DFT results

transition-state theory on RPBE//r2SCAN+rVV10 predicts that the reaction AsH3(g) → AsH2* + H* (dissociative adsorption; AsH2 goes to the Ge atom and H to the Si atom) at the two atoms of one dimer (bare Si and bare Ge) on clean (2×1)-reconstructed Si0.5Ge0.5(001) under −2.0% epitaxial strain, matched to Si (2.36 nm² supercell) (remark: r2SCAN+rVV10 missed its lab check on barriers; a higher saddle may lie on the way; one random arrangement of the alloy) has a log rate (base 10, s⁻¹ per free site) with the gas at 1 Torr as the initial state, at 400 °C of -1.9, a log rate (base 10, s⁻¹ per free site) with the gas at 1 Torr as the initial state, at 600 °C of -0.7, a log rate (base 10, s⁻¹ per free site) with the gas at 1 Torr as the initial state, at 800 °C of 0.1 and a log rate (base 10, s⁻¹ per free site) with the gas at 1 Torr as the initial state, at 1000 °C of 0.7. transition-state theory on rev-vdW-DF2//r2SCAN+rVV10 gives the reaction GeH3Cl(g) → GeH3* + Cl* (dissociative adsorption; the two halves go to facing atoms of two dimer rows) at whichever two nearby dimer atoms give the lowest path (bare Si and bare Si) on clean Si(001) 2×1 (2.36 nm² supercell) (remark: r2SCAN+rVV10 missed its lab check on barriers; a state with two lone dangling bonds may have a lower, spin-polarized form; the saddle may be that of another motion) a log rate (base 10, s⁻¹ per free site) with the gas at 1 Torr as the initial state, at 600 °C of 4.5, a log rate (base 10, s⁻¹ per free site) with the gas at 1 Torr as the initial state, at 800 °C of 4.1 and a log rate (base 10, s⁻¹ per free site) with the gas at 1 Torr as the initial state, at 1000 °C of 3.8. transition-state theory on rev-vdW-DF2//r2SCAN+rVV10 predicts that the reaction Zr-O-H* + HfCl4 → Zr-O-HfCl3* + HCl (next cycle's ligand exchange; following O-H* + ZrCl4 → O-ZrCl3* + HCl and then O-ZrCl3* + H2O → O-ZrCl2(OH)* + HCl and then O-ZrCl2(OH)* + H2O → O-ZrCl(OH)2* + HCl and then O-ZrCl(OH)2* + H2O → O-Zr(OH)3* + HCl; the grafted Zr is bonded to one O and one OH of the surface) on α-cristobalite SiO2(101) with 4.9 Q3 silanols (single Si-OH) per nm² (1.63 nm² supercell) (remark: r2SCAN+rVV10 missed its lab check on barriers; a lower path may exist; the products lie above the transition state) has a log rate (base 10, s⁻¹ per free site) with the gas at 1 Torr as the initial state, at 400 °C of 4.0, a log₁₀ of the first-order rate constant for reaction from the adsorbed state, in s⁻¹, at 100 °C of -1.0, a log₁₀ of the first-order rate constant for reaction from the adsorbed state, in s⁻¹, at 200 °C of 2.0, a log₁₀ of the first-order rate constant for reaction from the adsorbed state, in s⁻¹, at 300 °C of 3.9 and a log₁₀ of the first-order rate constant for reaction from the adsorbed state, in s⁻¹, at 400 °C of 5.3. transition-state theory on rev-vdW-DF2//r2SCAN+rVV10 predicts that the reaction O-SiMe2(NMe2)* + H2O → O-SiMe2(OH)* + HNMe2 (co-reactant's ligand exchange; following O-H* + SiMe2(NMe2)2 → O-SiMe2(NMe2)* + HNMe2; the grafted Si is bonded to one O of the surface) on hydroxylated monoclinic HfO2(-111) surface with terminal and bridging OH densities of 2.3 and 2.3 nm⁻², respectively (1.31 nm² supercell) (remark: r2SCAN+rVV10 missed its lab check on barriers; a higher saddle may lie on the way; the barrier may be largely the molecule's release from another site) has a log rate (base 10, s⁻¹ per free site) with the gas at 1 Torr as the initial state, at 200 °C of -9.5, a log rate (base 10, s⁻¹ per free site) with the gas at 1 Torr as the initial state, at 300 °C of -7.7, a log rate (base 10, s⁻¹ per free site) with the gas at 1 Torr as the initial state, at 400 °C of -6.4, a log₁₀ of the first-order rate constant for reaction from the adsorbed state, in s⁻¹, at 100 °C of -15.4, a log₁₀ of the first-order rate constant for reaction from the adsorbed state, in s⁻¹, at 200 °C of -9.5 and a log₁₀ of the first-order rate constant for reaction from the adsorbed state, in s⁻¹, at 300 °C of -5.7. transition-state theory on rev-vdW-DF2//r2SCAN+rVV10 gives the etch step (*Ge)2(*GeH)GeH + HF(g) → (*Ge)(*GeH)GeHF + *GeH (HF breaking the Ge-Ge back bond) on Ge(100)-(2×1), with one H on each dimer atom (1.28 nm² cell) (remark: r2SCAN+rVV10 missed its lab check on barriers) a log10 of the rate of passage through the TS in s⁻¹ per free site from the gas-phase reactant at 1 Torr and 25 °C of -19.0, a log10 of the rate of passage through the TS in s⁻¹ per free site from the gas-phase reactant at 1 Torr and 250 °C of -9.5, a log10 of the rate of passage through the TS in s⁻¹ per free site from the gas-phase reactant at 1 Torr and 600 °C of -4.3, a base-10 logarithm of the first-order rate constant in s⁻¹ for reaction of the adsorbed reactant at 25 °C of -13.0 and a base-10 logarithm of the first-order rate constant in s⁻¹ for reaction of the adsorbed reactant at 250 °C of -2.3. transition-state theory on rev-vdW-DF2//r2SCAN+rVV10 gives the reaction OH* + N2H4 → NHNH2* + H2O (surface group's replacement) on amorphous InGaZnO4 with 6.9 OH per nm² (1.16 nm² cell) (remark: not checked against measurements; a higher saddle may lie on the way; one patch of a glass that a learned potential made; the barrier may be largely the molecule's release from another site; the products lie above the transition state) a lg(r/s⁻¹) per vacant site for reaction from the gas phase at 200 °C and 1 Torr of 3.7, a lg(r/s⁻¹) per vacant site for reaction from the gas phase at 300 °C and 1 Torr of 3.2, a lg(r/s⁻¹) per vacant site for reaction from the gas phase at 400 °C and 1 Torr of 2.8, a log10 of the first-order rate constant in s⁻¹ for barrier crossing from the adsorbed state at 100 °C of 1.7, a log10 of the first-order rate constant in s⁻¹ for barrier crossing from the adsorbed state at 200 °C of 4.0 and a log10 of the first-order rate constant in s⁻¹ for barrier crossing from the adsorbed state at 300 °C of 5.5. transition-state theory on r2SCAN+rVV10 gives the reaction PH3(g) → PH2* + H* (dissociative adsorption) at the two atoms of one dimer (bare Si and bare Si) on clean Si(001)-2×1 with a single C atom immediately beneath the site (2.36 nm² supercell) (remark: this method missed its lab check on barriers) a log rate (base 10, s⁻¹ per free site) with the gas at 1 Torr as the initial state, at 800 °C of 4.5 and a log rate (base 10, s⁻¹ per free site) with the gas at 1 Torr as the initial state, at 1000 °C of 4.2. transition-state theory on rev-vdW-DF2//r2SCAN+rVV10 predicts that the reaction NH3(g) + CH3* → NH2* + CH4(g) (exchange with a surface group; the molecule's H atom bonds to the surface group's C atom, and the rest of the molecule stays on the surface) at a surface Ga atom on H/Al0.25Ga0.75N(0001), with the reaction site excluded from the H coverage (θ(H) = 3/4, H adsorbed on a neighbouring Ga atom, in-plane cell area 1.04 nm²) (remark: not checked against measurements; one random arrangement of the alloy) has a log rate (base 10, s⁻¹ per free site) with the gas at 1 Torr as the initial state, at 700 °C of 3.5, a log rate (base 10, s⁻¹ per free site) with the gas at 1 Torr as the initial state, at 900 °C of 3.3, a log rate (base 10, s⁻¹ per free site) with the gas at 1 Torr as the initial state, at 1100 °C of 3.2, a log₁₀ of the first-order rate constant for reaction from the adsorbed state, in s⁻¹, at 700 °C of 5.9, a log₁₀ of the first-order rate constant for reaction from the adsorbed state, in s⁻¹, at 900 °C of 7.1 and a log₁₀ of the first-order rate constant for reaction from the adsorbed state, in s⁻¹, at 1100 °C of 8.0. transition-state theory on HSE06-D3(BJ)//r2SCAN+rVV10 with a CCSD(T) cluster correction gives the etch step (*N)2(*NH)SiF + H2S(g) → (*N)2SiF(SH)···*NH2 (H2S adding across the Si-N back bond (to *NH)) on NH2/NH-terminated β-Si3N4(0001) (6.0 NH2/nm², 6.0 NH/nm²) (cell area 1.50 nm²) (remark: r2SCAN+rVV10 missed its lab check on barriers) a log10 of the rate of passage through the TS in s⁻¹ per free site from the gas-phase reactant at 1 Torr and 25 °C of -20.9, a log10 of the rate of passage through the TS in s⁻¹ per free site from the gas-phase reactant at 1 Torr and 250 °C of -11.3, a log10 of the rate of passage through the TS in s⁻¹ per free site from the gas-phase reactant at 1 Torr and 600 °C of -6.1, a base-10 logarithm of the first-order rate constant in s⁻¹ for reaction of the adsorbed reactant at 25 °C of -15.7, a base-10 logarithm of the first-order rate constant in s⁻¹ for reaction of the adsorbed reactant at 250 °C of -4.4 and a base-10 logarithm of the first-order rate constant in s⁻¹ for reaction of the adsorbed reactant at 600 °C of 1.6. transition-state theory on RPBE//r2SCAN+rVV10 gives the reaction Ga(CH3)3(g) → Ga(CH3)2* + CH3* (dissociative adsorption; Ga(CH3)2 goes to the P atom and CH3 to the In atom) at two bonded surface atoms (bare In and bare P) on bare InP (110) surface (cell area 1.47 nm²) (remark: r2SCAN+rVV10 missed its lab check on barriers) a lg(r/s⁻¹) per vacant site for reaction from the gas phase at 400 °C and 1 Torr of -2.7, a lg(r/s⁻¹) per vacant site for reaction from the gas phase at 550 °C and 1 Torr of -2.1 and a lg(r/s⁻¹) per vacant site for reaction from the gas phase at 700 °C and 1 Torr of -1.7. transition-state theory on r2SCAN+rVV10 predicts that the ligand transfer F* + SiCl4 → Cl* + SiFCl3, which hands Cl to the added Al atom (originally bonded to 5 F) on α-AlF3(01-12) + 1 AlF3 (1.92 nm² supercell) (remark: this method missed its lab check on barriers; a higher saddle may lie on the way; the barrier may be largely the molecule's release from another site; the products lie above the transition state) has a lg(r/s⁻¹) per free surface site at 150 °C, starting from the gas at a pressure of 1 Torr of -5.8, a lg(r/s⁻¹) per free surface site at 250 °C, starting from the gas at a pressure of 1 Torr of -4.3, a lg(r/s⁻¹) per free surface site at 350 °C, starting from the gas at a pressure of 1 Torr of -3.4, a log10 of the first-order rate constant in s⁻¹ for reaction of the adsorbed reactant at 150 °C of -1.9, a log10 of the first-order rate constant in s⁻¹ for reaction of the adsorbed reactant at 250 °C of 0.9 and a log10 of the first-order rate constant in s⁻¹ for reaction of the adsorbed reactant at 350 °C of 2.8. transition-state theory on HSE06-D3(BJ)//r2SCAN+rVV10 predicts that the reaction H2(g) → H* + H* (dissociative adsorption) at two atoms of one trimer (bare As and bare As) on (111)B-oriented GaAs with a clean 2×2 surface (1.66 nm² supercell) (remark: r2SCAN+rVV10 missed its lab check on barriers) has a log rate (base 10, s⁻¹ per free site) with the gas at 1 Torr as the initial state, at 400 °C of -11.1, a log rate (base 10, s⁻¹ per free site) with the gas at 1 Torr as the initial state, at 550 °C of -8.3 and a log rate (base 10, s⁻¹ per free site) with the gas at 1 Torr as the initial state, at 700 °C of -6.3.